Computed values

According to DFT-LDA, orthorhombic Cu₂CdVS₂Se₂ [#42] (remark: doubtful: it includes the strain energy of another functional's geometry) has a heat of formation of -0.4 eV per atom.

According to DFT-LDA, tetragonal YSc₂Pd₃ [#123] has a heat of formation of -0.9 eV per atom.

At the AM05 level, tetragonal MgCaGe₂P₄ [#82] (remark: doubtful: it includes the strain energy of another functional's geometry) shows a heat of formation of -0.4 eV per atom.

According to TM, cubic Pt₆Al₂B [#225] (remark: doubtful: it includes the strain energy of another functional's geometry) has a heat of formation of -0.5 eV per atom.

At the BLYP level, tetragonal AgPN₂ [#122] shows a heat of formation of 0.0 eV per atom.

According to rMS-RPBEl, rhombohedral Ga₄NP₂As [#160] has a heat of formation of -0.2 eV per atom.

At the RPA@r²SCAN level, AlSe [P63/mmc] shows a heat of formation of -0.4 eV per atom.

According to OFR2, tetragonal Sc₂SbO₂ [#139] has a heat of formation of -2.7 eV per atom.

According to BLYP, trigonal MgHgZnSe₃ [#156] has a heat of formation of -0.9 eV per atom.

According to PET-OMat-S+D3(BJ) (machine-learned potential), tetragonal MgSc₂SnN₄ [#121] has a heat of formation of -1.1 eV per atom.

According to r²SCAN+rVV10, cubic Co₄Mn₃Fe [#229] has a heat of formation of -0.2 eV per atom.

At the mBEEF level, tetragonal Ta₂WNb₂ [#107] (remark: doubtful: it includes the strain energy of another functional's geometry) shows a heat of formation of 0.0 eV per atom.

At the HSE06 hybrid DFT level, rhombohedral Ca₂BiIO₆ [#146] (remark: doubtful: two programs disagree under PBEsol) shows a heat of formation of -1.6 eV per atom.

According to HSE06 hybrid DFT, tetragonal Sc₂NiIn [#123] has a heat of formation of -0.5 eV per atom.

According to TM, A15 Mo₃Pt has a heat of formation of -0.1 eV per atom.

According to r2SCAN meta-GGA, Sr2AuAs [Fm-3m] has a heat of formation of -1.1 eV per atom.

According to r2SCAN meta-GGA, monoclinic Cs₂NaLi₃F₆ [#5] has a heat of formation of -3.0 eV per atom.

According to r2SCAN meta-GGA, monoclinic NiSbAs [#14] has a heat of formation of -0.2 eV per atom.

According to WC, tetragonal Sr₃Al₂O₆ [#139] (remark: doubtful: it includes the strain energy of another functional's geometry) has a heat of formation of -3.0 eV per atom. In the lab, Sr3Al2O6 (Pa-3) shows a formation enthalpy of -3544.7 kJ/mol, or -3.3398 eV/atom (298 K).

According to HSE06 hybrid DFT, monoclinic InGaB₃Sb₅ [#8] (remark: doubtful: it includes the strain energy of another functional's geometry) has a heat of formation of 0.3 eV per atom.

At the PET-OMat-S (machine-learned potential) level, tetragonal IrPtSn₄ [#123] shows a heat of formation of -0.4 eV per atom.

At the HSE06 hybrid DFT level, hexagonal Ag₅Sn [#189] shows a heat of formation of 0.0 eV per atom.

At the SevenNet-0 (machine-learned potential) level, Ca2O5I [C2] shows a heat of formation of -1.8 eV per atom.

According to GGA-PBEsol, rhombohedral TaNb₂N₃ [#155] has a heat of formation of -1.4 eV per atom.